cubic MgGa₁₂ (Im-3, #204) by r2SCAN → bulk modulus 49 GPa
tetragonal Ti₂CoCu (P4mm, #99), (110) facet, slab thickness = 6.4 Å by SevenNet-l3i5 (machine-learned potential) → surface energy 1.70 J/m²
orthorhombic Ru₂Cl₅Br (Amm2, #38) by BEEF-vdW → density of states within about 0.4 eV of the Fermi level 0.754 states/eV per atom
trigonal In₄P₃As (P3m1, #156), (11-20) facet, slab thickness = 8.4 Å by PBEsol+D3(BJ) → ionization energy 5.27 eV
LaY₄Al₂, (11-20)-oriented slab, ~8 Å thick, indexed on the ordered crystal's axes, outermost Al replaced by Ga by LDA → work function 3.51 eV
monoclinic Pb₂CdO₂I₂ (C2/m, #12) by MACE-MPA-0 (machine-learned potential) (remark: doubtful: it includes the strain energy of another functional's geometry) → formation energy -1.08 eV per atom
FeB2, (10-10) film, about 10 Å thick by r²SCAN+SOC → magnetic moment 0.19 μB per atom
tetragonal MgLaZn₂In (I-4m2, #119) by HSE06 → calculated band gap 0.00 eV